{"compound": "(100)-oriented TiAu₂ surface", "space_group": "I4/mmm", "system": "5.1 Å thick layer", "method": "DFT (PBEsol)", "net moment [μB/atom]": 0.23}
{"compound": "Fe₂Co", "system": "(010) surface slab, thickness ≈ 8 Å, indexed as {110} in the underlying cubic cell, Mn substituted for the outermost Fe", "method": "DFT (PBEsol)", "net moment [μB/atom]": 2.29}
{"compound": "Li₂MnFeV₂O₈", "space_group": "C2/m", "method": "HSEsol", "net moment [μB/atom]": 0.64}
{"compound": "CrSb₂ (chromium diantimonide)", "space_group": "Pnnm", "system": "(001)-oriented surface, 4.7 Å thick layer", "method": "DFT (PBE)", "remark": "not the ground state", "net moment [μB/atom]": 1.15}
{"compound": "Pd5Ni", "space_group": "P-3m1", "method": "DFT (PBE)", "net moment [μB/atom]": 0.39}
{"compound": "MnBiFe₂O₆", "space_group": "R3", "method": "DFT (PBEsol)", "remark": "not the ground state", "net moment [μB/atom]": 1.20}
{"compound": "(010)-oriented double perovskite La₂CoRuO₆ surface", "system": "8.6 Å thick layer", "method": "DFT (PBE)", "net moment [μB/atom]": 0.50}
{"compound": "(110)-oriented WCoCuAl surface", "space_group": "P4mm", "system": "5.9 Å thick layer", "method": "r²SCAN+rVV10", "net moment [μB/atom]": 0.33}
{"compound": "(112̄0)-oriented EuMnO₂ surface", "space_group": "R3̄m", "system": "3.4 Å thick layer", "method": "DFT (PBE)", "remark": "not the ground state", "net moment [μB/atom]": 2.97}
{"compound": "MnAlGe", "system": "(100) film, about 10 Å thick, with Fe for the outermost Mn", "method": "DFT (PBE)", "net moment [μB/atom]": 0.69}
{"compound": "(100)-oriented MnFeNi₂ surface", "space_group": "I4̄m2", "system": "5.3 Å thick layer", "method": "DFT (PBE)", "net moment [μB/atom]": 1.97}
{"compound": "NiFe", "space_group": "Pmmn", "system": "(100) surface, 6.3 Å film", "method": "DFT (r2SCAN)", "net moment [μB/atom]": 1.85}
{"compound": "TiFeB2", "space_group": "Pmn21", "system": "(100) surface, 4.5 Å film", "method": "DFT (r2SCAN)", "remark": "not the ground state", "net moment [μB/atom]": 0.44}
{"compound": "MoCoB", "space_group": "P-62m", "method": "TPSS", "net moment [μB/atom]": 0.10}
{"compound": "(100)-oriented TiBrCl surface", "space_group": "P4/nmm", "system": "11.5 Å thick layer", "method": "TPSS", "net moment [μB/atom]": 0.67}
{"compound": "(112̄0)-oriented Tl₂VCS surface", "space_group": "P6̄m2", "system": "5.2 Å thick layer", "method": "DFT (r2SCAN)", "net moment [μB/atom]": 0.20}